Calculated properties

Within DFT (r2SCAN), Zr4O7Se [Pmm2, #25] is found to have a directionally averaged hole effective mass (harmonic mean) of 0.915 m₀.
Zn2STe [R3m, #160] (+0.8% (0001) biaxial strain) was studied in DFT-PBEsol, where its directionally averaged hole effective mass (harmonic mean) equals 0.189 m₀, its energy relative to the unstrained structure equals 0.945 meV per atom and its average in-plane stress (tensile positive) equals 0.921 GPa.